Simulation summary

compound & symmetry & case & functional & remark & result \\
\hline
WMnPbO₆ & P312, #149 & up-down-up-down spin configuration & r2SCAN & - & max. atomic spin moment ms 2.813 μB; relative total energy (ferromagnetic start = 0) -0.929 meV per Mn atom \\
HNiOF & R3m, #160 & ++−− spin pattern & sX-LDA & - & max. atomic spin moment ms 1.820 μB; energy relative to the FM-initialized state 10.10 meV per Ni atom \\
LiLa2FeO6 & R-3 & +1.5% uniaxial strain along [0001] & LDA+U & not the ground state & max. atomic spin moment ms 2.526 μB; strain energy 1.696 meV/atom; uniaxial stress (+ tensile, − compressive) 3.381 GPa \\